amorphous SiO2 with 4.1 OH per nm², C atom (in C2H5OSi; bonded to 2 H, O and C) of the adsorbed product of the step O-H* + (O)2Si(OEt)2* → (O)3Si(OEt)* + EtOH (earlier: Si(OEt)4 binds at O-H and loses OEt as EtOH, then the grafted group loses OEt as EtOH to another O-H), coverage 0.69 per nm² by r2SCAN ΔSCF on r2SCAN+rVV10 geometries (remark: not checked against measurements; one small patch, and a learned potential made the glass; the surface is metastable, as it has a lower form; the product may have lower forms) -> C 1s binding energy shift relative to the C bonded to 2 H, O and C in Si(OEt)4 vapor 0.00 eV, initial-state part of the C 1s shift (relative to C bonded to 2 H, O and C in gaseous Si(OEt)4) 0.48 eV, final-state (screening) part of the C 1s shift (relative to C bonded to 2 H, O and C in gaseous Si(OEt)4) -0.48 eV